{"compound": "the aqueous reaction CH3C(O)OOH + SiH(NH2)3 → CH3COOH + Si(OH)(NH2)3", "system": "undissociated molecules at 1 mol/L in pure water, no explicit solvent", "method": "PBE0-D3(BJ)/SMD//B3LYP-D4", "remark": "checked against only a few measurements", "ΔG_rxn at 25 °C [kJ/mol]": -440.7}
{"compound": "gas-phase dissociative ionization e⁻ + Ru(PhEt)(dmbd) → Ru(dmbd)⁺ + PhEt + 2 e⁻", "system": "PhEt: ethylbenzene, dmbd: 2,3-dimethylbutadiene", "method": "r2SCAN-D4//ωB97X-D3(BJ)", "remark": "not checked against measurements", "thermochemical reaction threshold ΔE(0 K) [eV]": 9.18}
{"compound": "gaseous SiMe(NH2)2", "system": "name: diamido(methyl)silicon", "method": "binary-encounter-Bethe (BEB) theory on Hartree-Fock orbitals with an ωB97M-V threshold", "remark": "not checked against measurements", "σ_ion (total, electron impact, 8 eV) [Å²]": 0.271, "σ_ion (total, electron impact, 10 eV) [Å²]": 0.660, "σ_ion (total, electron impact, 12 eV) [Å²]": 1.12, "σ_ion (total, electron impact, 15 eV) [Å²]": 2.22, "σ_ion (total, electron impact, 20 eV) [Å²]": 4.61, "σ_ion (total, electron impact, 30 eV) [Å²]": 8.12}
{"compound": "asymmetric 50.1° grain boundary (2 -3 0)/(-2 8 -7) (Σ39) in bcc W", "method": "PBEsol + Landauer transport", "remark": "the same calculation in r2SCAN missed its lab check", "specific resistance [fΩ m²]": 1.52, "mean probability of electron backscattering into the (2 -3 0) grain for incidence from that grain [%]": 57.7, "mean probability of electron backscattering into the (-2 8 -7) grain for incidence from that grain [%]": 58.1, "area-normalized Landauer conductance [×10¹⁵ S/m²]": 0.3812}
{"compound": "Rh(111) (clean surface)", "system": "Cl atom (in CH3Cl2Si; bonded to Si, and to Rh of the surface; one of 2 alike) of reacted SiMeCl3 (split into CH3Cl2Si (on Rh) and Cl (on Rh)), adsorbed at a surface density of 1.01 × 10¹⁴ per cm²", "method": "PBEsol ΔSCF on r2SCAN+rVV10 geometries", "remark": "its lab check passed, but had no case like this; other products may be lower", "Cl 2p3/2 core-level binding energy (CLBE, Fermi-level reference, aligned to one measured peak) [eV]": 199.05}
{"compound": "Pd(100) substrate with a pseudomorphic Au coating", "system": "1 ML thick", "method": "r2SCAN+rVV10", "remark": "the program warned about an electronic state; the slab's magnetism may be an artefact", "work function [eV]": 5.34, "shortest adlayer–Pd(substrate) interatomic distance, first adlayer [Å]": 2.84, "average Bader charge of the first-layer atoms [e]": -0.07, "top-layer spin magnetic moment per atom (Hirshfeld, absolute value) [μ_B]": 0.00, "d-band center (εd) of the topmost layer relative to EF [eV]": -3.38}
{"compound": "the aqueous reaction NH3 + Al(OH)2(NHAl(OH)2(H2O))(H2O) → Al(OH)2(NH2)(H2O) + Al(OH)2(NH2)(H2O)", "system": "undissociated molecules at 1 mol/L in pure water, no explicit solvent", "method": "ωB97M-V/C-PCM//B3LYP-D4", "remark": "checked against only a few measurements", "ΔG_rxn at 25 °C [kJ/mol]": -54.9}
{"compound": "near-interface V_O in a HfO2/SiO2/Si(001) heterostructure", "system": "bottom Si(001)/a-SiO2 interface #4, 1.3 Å into the a-SiO2, site bonded to 2 Si", "method": "DFT (r2SCAN)", "remark": "one site in one model; the same calculation in HSE06 missed its lab check", "U_eff = E(q+1) + E(q−1) − 2E(q) at q = +1 [eV]": -1.23}
{"compound": "amorphous SiO2 after drying, with 1.4 free OH/nm² and exposed, strained Si centers", "system": "surface Si atom (bonded to 3 O, and to O of the adsorbate; 1.5 Å below the adsorbate-free surface's top heavy atom) beside reacted MeSO3H (split into CH3O3S (on Si) and H (on O)), adsorbed at a surface density of 0.69 × 10¹⁴ per cm²", "method": "PBEsol ΔSCF on r2SCAN+rVV10 geometries", "remark": "its lab check passed, but had no case like this; one small patch, and a learned potential made the glass; the surface is metastable, as it has a lower form; other products may be lower", "binding energy Eb of the silicon 2p3/2 level with respect to the vacuum level of the surface without adsorbates (calibrated to one measured line) [eV]": 109.10, "ΔBE(Si 2p3/2) vs. the substrate peak [eV]": 0.53}
{"compound": "bare Mo(110)", "system": "C atom (in CH3Al; bonded to 3 H and Al) of the adsorbed product of the step AlMe2* → AlMe* + Me* (earlier: AlMe3 monomer dissociates at its bond to Me), coverage 0.89 per nm²", "method": "RPBE ΔSCF on r2SCAN+rVV10 geometries", "remark": "its lab check passed, but had no case like this; the product may have lower forms; a charge-transfer final state, so the main line may lie higher", "C 1s core-level binding energy (CLBE, Fermi-level reference, aligned to one measured peak) [eV]": 283.62}
{"compound": "monoclinic ZrO2(-111), hydroxylated (4.5 bridging OH per nm²)", "system": "reaction O-[C4H12NSi]* + MoO2Cl2 → O-MoOCl2(O[C4H12NSi])* at a full inhibitor layer of bis(dimethylamino)dimethylsilane (bound by SiMe2(NMe2)2 + H* → SiC4H12N* + C2H7N; 2.3 per nm²), less one molecule per cell,, supercell area 1.33 nm², p_gas = 10 Pa", "method": "transition-state theory on rev-vdW-DF2//r2SCAN+rVV10", "remark": "not checked against measurements; with estimated vibrations", "log10 of the surface reaction rate constant relative to the adsorbed state, k in s⁻¹, T = 400 °C": -9.9}
{"compound": "3C-SiC", "space_group": "F-43m", "system": "nickel at the silicon position (NiSi), most stable configuration of each charge state", "method": "DFT (r2SCAN)", "remark": "not checked against measurements", "(0/−1) thermodynamic transition level above the valence band edge [eV]": 0.86, "shift per unit pressure of the (0/-1) defect level measured from the valence band edge, ET − EV [meV/GPa]": 8, "∂(E_CBM − ε(0/-1))/∂P [meV/GPa]": -11}
{"compound": "SiI on (110)-oriented tetragonal MoSi2 with a mixed Mo/Si terminating layer", "method": "RPBE//rev-vdW-DF2", "remark": "the same calculation in rev-vdW-DF2 missed its lab check", "E_f [SiH4(g)/HI(g)/H2(g) reference] [eV]": -1.19}
{"compound": "hydroxylated β-Ga2O3(010), with 5.8 terminal OH and 5.8 bridging OH per nm², after replacing 2.9 OH per nm² by Cl", "system": "reaction OH(surface) + 1/2 Cl2(g) → Cl(surface) + 1/2 O2(g) + 1/2 H2(g), 1.37 nm² cell", "method": "HSE06//r2SCAN+rVV10", "remark": "not checked against measurements", "avg. reaction energy, zero to current coverage [eV]": 1.06}
{"compound": "otherwise H-passivated Si(001)-(2×1) surface", "system": "band of the bend of GeH bonded to Ge and two Si (2 modes per cell) at the reacting site after the step AsH3(g) → AsH2* + H* (at the two atoms of one dimer (bare Ge and bare Ge)), simulation cell of 2.4 nm²", "method": "rev-vdW-DF2", "remark": "the product may have lower forms", "intensity-weighted band centre (harmonic) [cm⁻¹]": 537}
{"compound": "a-InGaZnO (In:Ga:Zn = 1:1:2)", "system": "Ga atom (with a share of the trapped electrons; neighbours O at 1.87, 1.88 and 1.89 Å; nearest metal Ga at 2.55 Å; 1.83 Å from the defect) at an O vacancy (charge 0; the missing O was bonded to 2 Ga and 1 Zn; nearest metals Ga at 1.5 Å, Ga at 1.8 Å, Ga at 3.2 Å, Zn at 3.3 Å and Zn at 3.4 Å)", "method": "HSE06 ΔSCF on r2SCAN geometries", "remark": "not checked against measurements; a learned potential made the glass; includes a lasting rearrangement of the glass", "Ga 2p XPS binding energy shift vs. the mean over Ga atoms in the defect-free film [eV]": -0.64}